Calculated properties

formula  system  theory  result
the first transition state in the aqueous cleavage of the Si-O bond of Si(OH)2-O in the ring Si(OH)2O(SiH2O)2 (a cluster model of strained SiO2) by water  3 further explicit waters, in pure water, associative path; at this point: Si-O forms  B3LYP-D4/C-PCM  distance between the central Si and the leaving O 1.648 Å; magnitude of the imaginary vibrational frequency 97 1/cm; interatomic distance r(Si-O) for the developing bond 2.237 Å; bond angle between the attacking and departing groups 83 deg
third intermediate in the aqueous cleavage of the Si-O bond of Si(OH)3-OSn(OH)3 (a cluster model of a silicate of Sn) by H3PO4  3 further explicit waters, etchant at 1 mol/L, associative path; at this point: adduct  B3LYP-D4/C-PCM  distance between the central Si and the leaving O 1.709 Å
the third intermediate in the aqueous cleavage of the Si-O bond of Si-OH at a corner of the cage Si4O6, whose other corners bear H (a cluster model of SiO2) by HF  3 further explicit waters, etchant at 1 mol/L, associative path; at this point: adduct  B3LYP-D4/C-PCM  distance between the central Si and the leaving O 1.905 Å; Si–F bond distance (new bond) 1.678 Å; ∠(new bond, bond to LG) 85 deg
first transition state in the aqueous cleavage of the Si-O bond of Si(OH)3-OSiH3 (a cluster model of SiO2) by water (helped by H2PO4⁻)  3 further explicit waters, etchant at 1 mol/L, associative path; at this point: Si-O forms  B3LYP-D4/C-PCM  distance between the central Si and the leaving O 1.681 Å; magnitude of the imaginary vibrational frequency 122 1/cm; interatomic distance r(Si-O) for the developing bond 2.259 Å; bond angle between the attacking and departing groups 177 deg